{"formula": "cubic BiPtLi", "sg": "F-43m, No. 216", "xc": "DFT-r2SCAN", "formation energy [eV/atom]": -0.5}
{"formula": "cubic RhMgSb", "sg": "F-43m, No. 216", "case": "(110) face", "xc": "DFT-r2SCAN", "surface energy [J/m2]": 1.0}
{"formula": "tetragonal RhMg2", "sg": "I4/mmm, No. 139", "xc": "optB86b-vdW", "formation energy [eV/atom]": -0.4}
{"formula": "tetragonal Pt5Rh", "sg": "P4/mmm, No. 123", "case": "without spin polarization", "xc": "DFT-r2SCAN", "shear modulus [GPa]": 69.6, "Young's modulus [GPa]": 193}